{"formula": "SiH2N(CH3)2 adsorbed on Si-terminated ZrSi2(021) (axes c < a < b)", "xc": "rev-vdW-DF2", "q_Bader(ads) [e]": -0.04, "work-function difference between the surface with and without the adsorbate, one adsorbate per 0.92 nm² [eV]": -0.63, "highest harmonic vibrational frequency of the adsorbate [cm⁻¹]": 3009}
{"formula": "C at the Σ7(321)[-111] symmetric tilt GB in bcc W", "case": "interstitial impurity, 5.32 impurity atoms per nm²", "xc": "PBEsol + spin-orbit coupling + Landauer transport", "remark": "the same calculation in r2SCAN missed its lab check on pure metals' clean boundaries; the solute changed the boundary's structure; may not be converged", "RA_doped − RA_clean [fΩ m²]": 0.57, "Sharvin-corrected specific resistance [fΩ m²]": 1.85, "mean electron reflection probability [%]": 58.9, "Landauer conductance per unit cross-sectional area [×10¹⁵ S/m²]": 0.3188}
{"formula": "180°-twisted ZrSe2 bilayer shifted halfway from AbC AcB to AbC BaC stacking", "case": "2 GPa pressure applied perpendicular to the layers, first letter is the lowest site, anion sites in capitals", "xc": "HSE06-D3(BJ) on r2SCAN+rVV10 geometries", "remark": "not checked against measurements; sensitive to the layer spacing, which this method didn't relax", "stacking energy (enthalpy) referenced to AbC AcB [meV per unit cell]": 35.35}
{"formula": "asymmetric 90° grain boundary (1 -1 0)/(0 0 -1) in D023 Al3Zr", "xc": "RPBE", "remark": "not checked against measurements", "grain boundary formation energy [J/m2]": 0.89}
{"formula": "amorphous SiO2 with a surface OH density of 4.1 nm⁻²", "case": "Br atom (in Br2Hf; bonded to Hf; one of 2 alike) of the adsorbed product of the step O-H* + O-HfBr3* → (O)2HfBr2* + HBr (earlier: HfBr4 binds at O-H and loses Br as HBr), adsorbed at an areal density of 0.69/nm²", "xc": "r2SCAN+rVV10", "remark": "one small patch, and a learned potential made the glass; the surface is metastable, as it has a lower form; the product may have lower forms", "bromine–hafnium bond length [angstrom]": 2.47, "height above the topmost non-hydrogen atom of the adsorbate-free surface [angstrom]": 2.8}
{"formula": "gaseous IrClBr2", "case": "name: dibromochloroiridium", "xc": "ωB97X-D3(BJ)", "harmonic normal-mode frequency no. 1 of 6 counted from the lowest [cm⁻¹]": 69, "harmonic normal-mode frequency no. 2 of 6 counted from the lowest [cm⁻¹]": 84, "harmonic normal-mode frequency no. 3 of 6 counted from the lowest [cm⁻¹]": 98, "harmonic normal-mode frequency no. 4 of 6 counted from the lowest [cm⁻¹]": 286, "harmonic normal-mode frequency no. 5 of 6 counted from the lowest [cm⁻¹]": 295, "harmonic normal-mode frequency no. 6 of 6 counted from the lowest [cm⁻¹]": 415}
{"formula": "the gas-phase dissociation TaClBr4⁻ → TaBr4⁻ + Cl", "xc": "ωB97M-V//ωB97X-D3(BJ)", "remark": "not checked against measurements; far from the other functionals", "ΔE of dissociation at 0 K [eV]": 4.15}
{"formula": "monolayer of SnTe isostructural with SnS", "case": "-2% armchair strain, transverse lattice parameter fixed, optimized from a polar starting geometry", "xc": "LDA", "remark": "not checked against measurements; it has no polar well", "armchair lattice parameter aac [angstrom]": 4.347, "in-plane lattice constant along zigzag [angstrom]": 4.436, "thickness d (outermost atomic plane to outermost atomic plane) [angstrom]": 3.15, "polar displacement of the metal atoms along the armchair direction [angstrom]": -0.001, "2D stress σ along the armchair direction (σ > 0 for tension) [N/m]": -1.10, "in-plane 2D stress along zigzag (negative if compressive) [N/m]": -0.62}
{"formula": "an isolated pair of neutral Sb and Ir atoms", "case": "lowest electronic state found, relative to the separate atoms", "xc": "scalar-relativistic PBE0", "remark": "not checked against measurements; lacks spin-orbit coupling, which matters here", "interaction energy ΔE_int at 1.1 Å [eV]": 199.6, "interaction energy ΔE_int at 1.2 Å [eV]": 128.7, "interaction energy ΔE_int at 1.3 Å [eV]": 83.19, "interaction energy ΔE_int at 1.4 Å [eV]": 52.68, "interaction energy ΔE_int at 1.5 Å [eV]": 32.13, "interaction energy ΔE_int at 1.6 Å [eV]": 18.74}
{"formula": "a-InGaZnO (In:Ga:Zn = 1:2:1)", "case": "Ga atom (bonded to 4 O; 3.74 Å from the defect) at interstitial H (charge -1; as a hydroxyl; nearest metals In at 2.6 Å, Ga at 2.6 Å, In at 2.6 Å, Ga at 2.9 Å and Ga at 3.3 Å)", "xc": "HSE06 on r2SCAN geometries", "remark": "such values missed their lab check; a learned potential made the glass; metals trap two of the electrons, and in HSE06 such forms are almost never as stable as charge +1; includes a lasting rearrangement of the glass", "gallium-71 quadrupolar coupling C_Q [MHz]": 19.4}
{"formula": "lone Co atom on a one-layer-thick, defect-free h-BN membrane without a substrate", "xc": "rev-vdW-DF2 on r2SCAN+rVV10 geometries", "remark": "the same calculation in r2SCAN+rVV10 missed its lab check", "E_sheet + E_free atom − E_sheet+atom at the most stable site [eV]": 0.56, "energy at the penetration transition state, referenced to the free atom [eV]": 4.08}
{"formula": "V_O in a-In-Ga-Zn-O (In:Ga:Zn = 1:4:1)", "case": "mean over sites, EF = E_CBM, vs. ½O2", "xc": "DD-PBE0", "remark": "a learned potential made the glass; not checked against measurements", "E_form, charge state +2 [eV]": 5.09}
{"formula": "low-density a-InGaZnO4 (ρ = 5.24 g/cm³)", "case": "O atom (bonded to 1 In, 1 Ga and 1 Zn at 1.91 to 2.17 Å), defect-free, melt-quenched sample 1", "xc": "LAK on r2SCAN geometries", "remark": "such values missed their lab check; a learned potential made the glass", "¹⁷O quadrupole coupling C_Q (eQV_zz/h) [MHz]": 4.42}
{"formula": "NiAl", "sg": "Pm-3m", "case": "step along [010] on the Al-terminated (100) surface, single-height unreconstructed steps separated by 11.4 Å terraces on (401), edge termination ranked second in stability by PBEsol at the centre of the chemical potential window, lowest coordination number 6 on Al, surplus of 0.5 Al atoms per period with respect to bulk and terraces", "xc": "r2SCAN+rVV10 on rescaled PBEsol geometries", "remark": "this method missed its lab check; may include a rearrangement that the flat terrace's cell can't make", "E_step per period (μ halfway between the pure-element limits) [meV]": 570, "step formation energy β per unit length (chemical potentials halfway between the elemental limits) [meV/Å]": 199.4, "step formation energy per period in the Ni-rich limit (μ_Ni of pure Ni) [meV]": 914, "step formation energy per period in the Al-rich limit (μ_Al of pure Al) [meV]": 225}
{"formula": "TiN(111), with a full layer of NH in the places of the next N", "case": "H2 adsorbed, 0.93 nm² cell, gas at 10 Pa", "xc": "transition-state theory on rev-vdW-DF2//r2SCAN+rVV10", "remark": "not checked against measurements", "log10 of the equilibrium site occupancy (fraction of sites) by the intact molecule at 250 °C, neglecting reactions": -7.8}
{"formula": "the gas-phase reaction SiH3CH3 → CH4 + SiH2", "xc": "ωB97M(2)//PBE0-D3(BJ)", "remark": "the same calculation in ωB97M-V missed its lab check on main-group barriers", "activation enthalpy at 298 K (one step) [kJ/mol]": 307.2}
{"formula": "bare Cu(111)", "case": "one impact of a neutral 25 eV H atom, incident along the normal, on a line that passes 0.71 Å from Cu at the top and 1.90 Å from Cu at the top, slab at 0 K, depths below the host's highest atom, negative above it", "xc": "r2SCAN molecular dynamics", "remark": "the total energy wasn't well conserved; one trajectory, not a mean; leaves out the loss to the electrons, which may be larger", "E_kin,proj(t = 26.6 fs) [eV]": 23.47}
{"formula": "monoclinic HfO2", "sg": "P21/c", "case": "interstitial H next to interstitial O, charge +1, at a 3-fold site of O, C1 symmetry, local vibrational mode: the 4th highest of 4, a bend or wag of H across its bond to O", "xc": "r²SCAN", "remark": "may lie within the host's longitudinal optical band", "harmonic wavenumber ν̃ [cm⁻¹]": 834, "¹⁸O-labelled mode wavenumber in the harmonic approximation (label replacing one ¹⁶O at 0.97 Å from the H of the defect) [cm⁻¹]": 832}
{"formula": "zinc-blende BP", "case": "substitutional La impurity at the B site, 1 x 10^20 uncharged defects per cm³, lanthanum relaxed away from the ideal site", "xc": "HSE06 (partly with r2SCAN force constants) + T-matrix and Boltzmann transport", "remark": "the same calculation in r2SCAN missed its lab check; from a small supercell, whose images affect the defect strongly; rough, as an atom is too loosely held to be harmonic; the force constants are rough", "avg. phonon-defect relaxation rate 1/τ_def (f = 1.5 THz) [ns⁻¹]": 8.8, "avg. phonon-defect relaxation rate 1/τ_def (f = 2 THz) [ns⁻¹]": 330, "avg. phonon-defect relaxation rate 1/τ_def (f = 3 THz) [ns⁻¹]": 230, "avg. phonon-defect relaxation rate 1/τ_def (f = 4 THz) [ns⁻¹]": 48, "avg. phonon-defect relaxation rate 1/τ_def (f = 6 THz) [ns⁻¹]": 110, "avg. phonon-defect relaxation rate 1/τ_def (f = 8 THz) [ns⁻¹]": 160}
{"formula": "clean In2O3(111) surface of the bixbyite phase", "case": "ligand transfer O* + NbF5 → O-NbF4* + F*, which hands F to a top In atom (originally bonded to 5 O), surface area of 1.78 nm² per cell", "xc": "transition-state theory on HSE06-D3(BJ)//r2SCAN+rVV10", "remark": "not checked against measurements; a higher saddle may lie on the way", "log10 of the rate constant (s⁻¹) from the adsorbed state at 150 °C": 0.2, "log10 of the rate constant (s⁻¹) from the adsorbed state at 250 °C": 2.6, "log10 of the rate constant (s⁻¹) from the adsorbed state at 350 °C": 4.2}
{"formula": "TiSnSb", "sg": "Fddd", "case": "r2SCAN structure, axes a < b < c", "xc": "LAK", "resistivity–mean free path product for transport along a, constant-λ approximation [×10⁻¹⁶ Ω m²]": 19.6, "b-axis ρ₀λ figure of merit in the constant-mean-free-path approximation [×10⁻¹⁶ Ω m²]": 18.4, "product of bulk resistivity and electron mean free path for current along c, with constant mean free path [×10⁻¹⁶ Ω m²]": 26.2, "ρ×λ figure of merit (constant mean free path, from the isotropic average of the conductivity tensor) [×10⁻¹⁶ Ω m²]": 20.9}
{"formula": "gas-phase dissociation B(CH2SiMe3)Cl2⁻ → BCl2 + CH2SiMe3⁻", "xc": "ωB97M-V//ωB97X-D3(BJ)", "remark": "not checked against measurements; the ion is at best metastable", "ΔE of dissociation at 0 K [eV]": 3.79}
{"formula": "polar Pca2₁ phase of HfO2 with 6.25 cat.% Al and compensating vacancies on 1.56% of O sites, the Al filling adjacent cation planes perpendicular to b in turn", "case": "stress: 0, cell: Hf30Al2O63, polarization switching: homogeneous, path: via tetragonal", "xc": "GGA-PBEsol", "remark": "not checked against measurements", "ΔEsw (switching barrier) [meV per formula unit]": 32.7, "end-point energy difference of the switching path (final minus initial) at fixed dopant arrangement [meV per formula unit]": 12.9, "half of the polarisation reversal 2P_s along the c-axis [μC cm⁻²]": 46.4}
{"formula": "decomposition of adsorbed CHCHC to adsorbed CHC and adsorbed CH on Al/Sc-terminated Al3Sc(111)", "xc": "rev-vdW-DF2", "remark": "the saddle has no imaginary mode on a rigid slab", "length of the breaking C-C bond at the TS [angstrom]": 2.30, "net Bader charge of the adsorbate at the transition state [e]": -2.93, "ZPE difference between transition state and initial state [eV]": -0.12}
{"formula": "reaction CH2(SiH3)2⁺(g) → SiH3CH2SiH2(g) + H⁺(g)", "case": "parent molecule: 1,3-disilapropane", "xc": "ωB97M-V//ωB97X-D3(BJ)", "remark": "not checked against measurements", "ΔE of dissociation at 0 K [eV]": 7.45}
{"formula": "SiO2 on Si(001) (model 3)", "case": "Si dangling bond (backed by three Si, a centre of the Pb family) near the interface, 0.9 Å into the Si from interface 1", "xc": "HSE", "remark": "one site in one model; this method failed its lab check", "vertical charge transition level above the Si VBM (charge 0 → -1) [eV]": 1.26, "lattice relaxation energy following the vertical 0 → -1 transition [eV]": 0.41, "vertical charge transition level above the Si VBM (charge -1 → 0) [eV]": 0.39, "lattice relaxation energy following the vertical -1 → 0 transition [eV]": 0.46, "ΔQ (0/-1) [amu^½ Å]": 3.0}
{"formula": "the gas-phase reaction SiCl2(NMe3) → SiCl2 + NMe3", "xc": "a collision-limit estimate on CCSD(T)//PBE0-D3(BJ)", "remark": "not checked against measurements", "maximum possible log10 k∞ at 200 °C, k∞ in s⁻¹": 5.8, "maximum possible log10 k∞ at 300 °C, k∞ in s⁻¹": 8.0, "maximum possible log10 k∞ at 400 °C, k∞ in s⁻¹": 9.5}
{"formula": "the reaction Mo(CH2CHCH2)Cp(CO)2(g) + 9 O2(g) → Mo(s) + 10 CO2(g) + 5 H2(g)", "xc": "optB88-vdW//rev-vdW-DF2", "remark": "this method missed its lab check, putting depositions too far uphill", "ZPE-uncorrected reaction energy (electronic energies only) [eV]": -36.43, "reaction free energy ΔG(T = 200 °C, pi = 1 bar for each gas) [eV]": -39.58, "reaction free energy ΔG(T = 300 °C, pi = 1 bar for each gas) [eV]": -40.12, "reaction free energy ΔG(T = 400 °C, pi = 1 bar for each gas) [eV]": -40.66}
{"formula": "Pt(CH3)2(CO) adsorbed on Si-terminated PtSi(011) (axes b < a < c)", "xc": "r2SCAN+rVV10//rev-vdW-DF2", "remark": "the same calculation in rev-vdW-DF2 missed its lab check; some starts fell apart, so it may be short-lived", "formation energy referenced to solid Pt and gas-phase CH4, H2O and H2 [eV]": 2.96}
{"formula": "elementary step CNC(CH3)NC* + * → CNC(CH2)NC* + H* on Ru(0001)", "xc": "rev-vdW-DF2", "remark": "this method missed its lab check", "forward barrier Ea,fwd, referenced to the adsorbed reactant [eV]": 0.83}
{"formula": "OH-terminated amorphous Ta2O5 (4.7 OH nm⁻²)", "case": "reaction [C4H9S]* + Ru(EtCp)2 → EtCp* + [C4H9S]Ru(EtCp) (Ru(EtCp)2 = bis(ethylcyclopentadienyl)ruthenium) at a full inhibitor layer of butanethiol (bound by BuSH + OH* → C4H9S* + H2O; 3.1 per nm²), less one molecule per cell,, A = 1.27 nm² per cell", "xc": "optB88-vdW//r2SCAN+rVV10", "remark": "not checked against measurements; one patch of a glass that a learned potential made; the slab has a lower form", "energy of the separated products relative to the separated reactants [eV]": 1.34}
{"formula": "polar orthorhombic (Pca21) ZrO2 with Ba on 3.12% of the cation sites and compensating vacancies on 1.56% of the O sites", "case": "clamped to the polar phase's (001) plane at -1% biaxial strain, in its own lowest orientation, one quasi-random Zr31BaO63 cell", "xc": "LDA", "remark": "not checked against measurements", "minimum pseudocubic lattice parameter [angstrom]": 4.967, "bpc (apc ≤ bpc ≤ cpc) [angstrom]": 5.092, "longest cell edge in the pseudocubic setting [angstrom]": 5.180}